Simulation summary

| Crystal | Theory | Remark | Result |
|---|---|---|---|
| gas-phase protolysis MgCp2 + N2H4 → Mg(NH2NH)Cp + CpH | CCSD(T)//ωB97X-D3(BJ) | - | ΔH_r(T = 298 K) 85.2 kJ mol⁻¹ |
| gas-phase ligand exchange between TiH2F2 and BH3 to form TiH3F and BH2F | ωB97M-V//ωB97X-D3(BJ) | not checked against measurements | ΔH_r(T = 298 K) 80.3 kJ mol⁻¹; ΔG_rxn (100 °C, 1 bar) 77.0 kJ mol⁻¹; ΔG_rxn (200 °C, 1 bar) 76.2 kJ mol⁻¹; ΔG_rxn (300 °C, 1 bar) 75.4 kJ mol⁻¹; ΔG_rxn (400 °C, 1 bar) 74.6 kJ mol⁻¹ |
| gas-phase oxidative addition IrCp + H2O → IrHCp(OH) | ωB97M-V//ωB97X-D3(BJ) | this method missed its lab check on transition metals' reaction enthalpies; strong spin-orbit coupling is left out | ΔH_r(T = 298 K) -264.3 kJ mol⁻¹; ΔG_rxn (100 °C, 1 bar) -198.2 kJ mol⁻¹; ΔG_rxn (200 °C, 1 bar) -180.5 kJ mol⁻¹; ΔG_rxn (300 °C, 1 bar) -163.0 kJ mol⁻¹; ΔG_rxn (400 °C, 1 bar) -145.6 kJ mol⁻¹ |
| the gas-phase insertion SiH2I2 + SiF2 → SiH2ISiF2I | r2SCAN-D4//ωB97X-D3(BJ) | - | ΔH_r(T = 298 K) -151.1 kJ mol⁻¹ |
| gas-phase reaction GeCl2(OCH3)2 + CH3OH → GeCl(OCH3)3 + HCl | r2SCAN-D4//ωB97X-D3(BJ) | - | ΔH_r(T = 298 K) 24.2 kJ mol⁻¹ |
| gas-phase reaction MoF5 + N2H4 → Mo(NH2NH)F4 + HF | PW6B95-D3(BJ)//ωB97X-D3(BJ) | the same calculation in ωB97M-V missed its lab check on transition metals' reaction enthalpies | ΔH_r(T = 298 K) -46.9 kJ mol⁻¹ |
| gas-phase reaction CrO2Cl2 + H2O2 → CrO2(OOH)Cl + HCl | PBE0-D3(BJ)//ωB97X-D3(BJ) | the same calculation in ωB97M-V missed its lab check on transition metals' reaction enthalpies | ΔH_r(T = 298 K) 6.9 kJ mol⁻¹ |
| the gas-phase ligand exchange Mo(CH2CHCH2)Cp(CO)2 + SiH(CH3)3 → MoHCp(CO)2 + Si(CH2CHCH2)(CH3)3 | PW6B95-D3(BJ)//ωB97X-D3(BJ) | not checked against measurements | ΔH_r(T = 298 K) 143.3 kJ mol⁻¹ |
| homogeneous gas reaction RuOF4 + GeH3 → RuOF3 + GeH3F (abstraction route) | PBE0-D3(BJ)//ωB97X-D3(BJ) | the same calculation in ωB97M-V missed its lab check on transition metals' reaction enthalpies | ΔH_r(T = 298 K) -238.9 kJ mol⁻¹ |
| gas-phase ligand exchange between MoF5 and AlI3 to form MoF4I and AlFI2 | ωB97M-V//ωB97X-D3(BJ) | not checked against measurements | ΔH_r(T = 298 K) -37.1 kJ mol⁻¹; ΔG_rxn (100 °C, 1 bar) -39.6 kJ mol⁻¹; ΔG_rxn (200 °C, 1 bar) -40.9 kJ mol⁻¹; ΔG_rxn (300 °C, 1 bar) -42.4 kJ mol⁻¹; ΔG_rxn (400 °C, 1 bar) -44.0 kJ mol⁻¹ |
| the gas-phase ligand exchange SiH2I2 + SiCl4 → SiHClI2 + SiHCl3 | r2SCAN-D4//ωB97X-D3(BJ) | not checked against measurements | ΔH_r(T = 298 K) -0.6 kJ mol⁻¹ |
| gas-phase reaction SnCl4 + CH3SH → Sn(CH3S)Cl3 + HCl | PW6B95-D3(BJ)//ωB97X-D3(BJ) | - | ΔH_r(T = 298 K) 10.2 kJ mol⁻¹ |
| reaction MoOCl3 + (CH3)2NNH2 → MoO(CH3N(CH3)NH)Cl2 + HCl in the gas phase | PBE0-D3(BJ)//ωB97X-D3(BJ) | the same calculation in ωB97M-V missed its lab check on transition metals' reaction enthalpies | ΔH_r(T = 298 K) -48.3 kJ mol⁻¹ |